First-principles data

Calculations on Na4ErY3Se8 [R-3m] with r2SCAN+rVV10 yield an electron DOS mass m_de of 1.1 m_0, an effective conduction band density of states (300 K) of 2.7e+19 cm⁻³, an energy distance from the lowest conduction band to the next of 0.01 eV, an effective mass of a hole (m*_h) of 0.78 m_0, a hole density-of-states effective mass of 1.5 m_0 and a N_v at 300 K of 4.6e+19 cm⁻³.
With r²SCAN, we obtain for Ac₂CaHfO₆ [#14] an average Bader charge of Ca of 1.55 e, an average Bader charge of Ac of 2.26 e, an average Bader charge of Hf of 2.65 e and an average Bader charge of O of -1.45 e.
With r2SCAN+U, we obtain for Sr3TiNb2O9 [P-3m1] a magnetic polarization J of 0.012 T and a spin polarization ratio at the Fermi level of 2 %.
With r²SCAN, we obtain for Yb4Rh7As6 [Im-3m] an Yb 5d PDOS at E_F (states/eV/Yb atom) of 0.30, an Yb 4f PDOS at E_F (states/eV/Yb atom) of 4.15, a Rh 4d PDOS at E_F (states/eV/Rh atom) of 0.64, an As 4s PDOS at E_F (states/eV/As atom) of 0.053 and an As 4p PDOS at E_F (states/eV/As atom) of 0.27.
Calculations on Mg₂SrZn₂ [#139] with r²SCAN (remark: metallic, and in good metals electrons carry most of the heat) yield an electron thermal conductivity k_e at 300 K (WF law) of 72 W/(m K), a bulk/shear modulus ratio of 2.17, a v_l of 4.18 km/s, a transverse speed of sound of 2.23 km/s, an average sound velocity of 2.50 km/s, a Debye characteristic temperature of 258 K and a glass limit of κ_lat of 0.58 W/(m K).
With r²SCAN, we obtain for the 57Fe Mössbauer spectrum of FeSb₄ [#20] a Fe Mössbauer shift δ (w.r.t. alpha-Fe) of 0.43 mm/s, a Mössbauer quadrupole splitting of iron of -0.51 mm/s, an electric field gradient V_zz at Fe of -3.05 ×10²¹ V/m² and a η of the EFG at Fe of 0.28.
With r²SCAN, we obtain for ZrTi2NiIr2Al3 [Amm2] a volume-normalised absorption cross-section of a small spherical particle in water over 400–700 nm of 11 μm²/μm³ and a volume-normalised absorption cross-section of a small spherical particle in water over 700–1350 nm of 3.0 μm²/μm³.
Calculations on Cs₇NbO₂₄S₆ [#148] with r²SCAN yield a nearest-neighbour bond length d(S–O) of 1.46 Å, a nearest-neighbour bond length d(Nb–O) of 1.97 Å and a nearest-neighbour bond length d(Cs–O) of 2.97 Å.
With r²SCAN, we obtain for C₄Ca₅S [#8] a resistivity × MFP, worst axis of 154 ×10⁻¹⁶ Ω m² and a transport spin polarization P_t of -14 %.
With r2SCAN+U+rVV10, we obtain for AgCl₄CsMn [#11] an electron DOS mass m_de of 0.47 m_0, an effective conduction band density of states (300 K) of 8e+18 cm⁻³, a gap to the next-higher conduction band in the same spin channel of 0.60 eV, an effective mass of a hole (m*_h) of 2.8 m_0, a hole density-of-states effective mass of 7.8 m_0 and a N_v at 300 K of 5.4e+20 cm⁻³.
Calculations on CuLaO₆SbSr [#7] with r2SCAN+U yield a maximum integrated spin magnetization within an atomic sphere of 0.72 μB and an energy of the lowest competing magnetic order relative to the lowest altermagnetic order of -9.4 meV per magnetic atom.
With r²SCAN, we obtain for Mo₂W [#65] a Re(ε) at 633 nm of 3.8 and an ε″(633 nm) of 27.